{"compound": "clean amorphous HfO2", "system": "reaction Ru(tmm)(CO)3 → Ru(tmm)(CO)2* + CO (Ru(tmm)(CO)3 = tricarbonyl(trimethylenemethane)ruthenium) at a full inhibitor layer of aniline (bound by aniline → C6H6N* + H*; 1.7 per nm²), less one molecule per cell,, 1.19 nm² surface unit cell, gas-phase pressure of 10 Pa", "method": "transition-state theory on optB88-vdW//r²SCAN+rVV10", "remark": "not checked against measurements; one patch of a glass that a learned potential made; the reference layer relaxed to a lower form; with estimated vibrations", "log10 of the net rate per site in s⁻¹ at 150 °C, ignoring competing reactions": -4.7, "log10 of the net rate per site in s⁻¹ at 250 °C, ignoring competing reactions": -3.9, "log10 of the net rate per site in s⁻¹ at 350 °C, ignoring competing reactions": -3.4}